DFT results

compound; system; method; remark; total energy minus that of the polar form [meV per 4-atom cell]
an SnS-type monolayer of SnS; at +4% strain along the zigzag axis with the other axis held, in a form with no polar shift, on the polar form's lattice; LDA; "not checked against measurements; the polar form is unstable"; 2.56